Computed values

When a Sb-for-Bi substitution (Sb_Bi) in Ti₄MoBi (No. 12) (1 of 6 replaced) is calculated with DFT (r2SCAN), the lattice constant a is 10.20 Å, the lattice constant b is 3.460 Å, the lattice constant c is 6.333 Å, the mean distance from the doped site to its 14 nearest neighbours is 3.053 Å and the change in volume per atom is -0.564 %.
We ran DFT (r2SCAN) on O substituting for C in Ti2C (I41/amd) (1 in 8) and found that its lattice constant a is 6.065 Å, its lattice constant c is 8.613 Å, its mean distance from the doped site to its 6 nearest neighbours is 2.100 Å and its change in volume per atom is -1.065 %.
We ran DFT (r2SCAN) on La₂Ir₃Ga (No. 166) and found that its lattice constant a is 5.708 Å and its lattice constant c is 12.22 Å.
When a Mo-for-Cu substitution (Mo_Cu) (site 1 of 2) in Cu₃SbSe₄ (No. 121) (with 6.67% molybdenum) is calculated with DFT (r2SCAN), the lattice constant a is 5.749 Å, the lattice constant c is 11.18 Å, the mean distance from the doped site to its 4 nearest neighbours is 2.366 Å and the change in volume per atom is 2.069 %.
We ran DFT (r2SCAN) on Sc₂AuAl₃ (No. 194) and found that its lattice constant a is 5.373 Å, its lattice constant c is 8.550 Å, its density is 5.715 g/cm³, its mean distance to the nearest neighbour is 2.784 Å and its shortest distance between two atoms is 2.616 Å.
When a Ni-for-Zn substitution (Ni_Zn) in chalcopyrite ZnGeAs₂ (No. 122) (with 6.25% nickel) is calculated with DFT (r2SCAN), the lattice constant a is 5.667 Å, the lattice constant c is 11.16 Å, the mean distance from the doped site to its 4 nearest neighbours is 2.321 Å and the change in volume per atom is -0.553 %.
We ran DFT-PBEsol on Au substituting for Y in rock-salt YN (Fm-3m) (1 in 16) and found that its lattice constant a is 4.841 Å, its mean distance from the doped site to its 6 nearest neighbours is 2.522 Å and its change in volume per atom is -0.956 %.
We ran DFT (r2SCAN) on AgGaSe₂O₈ (No. 12) and found that its lattice constant a is 8.142 Å, its lattice constant b is 5.402 Å and its lattice constant c is 7.268 Å.